Simulation summary

amorphous In-Ga oxide (In:Ga = 1:5), O atom (bonded to 2 Ga; to 1 In and 2 Ga without the defect; 2.51 Å from the defect) at interstitial H (charge -1; as H on metal; nearest metals In at 1.7 Å, Ga at 2.3 Å, Ga at 2.7 Å, Ga at 2.9 Å and Ga at 3.0 Å) / HSE06 on r2SCAN geometries (remark: such values missed their lab check; a learned potential made the glass; usually not the lowest form at this charge; includes a lasting rearrangement of the glass) / ¹⁷O C_Q: -6.37 MHz
a-InGaZnO (In:Ga:Zn = 5:1:6), O atom (bonded to 2 In and 2 Zn; 3.60 Å from the defect) at interstitial H (charge +1; as a hydroxyl; nearest metals Zn at 2.2 Å, In at 2.5 Å, Zn at 2.5 Å, In at 2.5 Å and In at 2.6 Å) / HSE06 on r2SCAN geometries (remark: such values missed their lab check; a learned potential made the glass) / ¹⁷O C_Q: 3.43 MHz
amorphous indium zinc oxide with an atomic In:Zn ratio of 5:1, O atom (bonded to 3 In and 1 Zn at 2.01 to 2.24 Å), defect-free, quenched sample 5 / LAK on r2SCAN geometries (remark: such values missed their lab check; a learned potential made the glass) / ¹⁷O C_Q: 2.86 MHz
a-InGaZnO4, O atom (bonded to 2 In, 1 Ga and 1 Zn; 2.91 Å from the defect) at an O vacancy holding one H (charge -1; as H on metal; the missing O was bonded to 1 In, 1 Ga and 1 Zn; nearest metals Zn at 1.7 Å, In at 1.9 Å, Ga at 2.3 Å, Ga at 2.6 Å and Ga at 3.1 Å) / HSE06 on r2SCAN geometries (remark: such values missed their lab check; a learned potential made the glass; it may ionize in a larger cell; metals trap two of the electrons, and in HSE06 such forms are almost never as stable as charge +1) / ¹⁷O C_Q: -1.67 MHz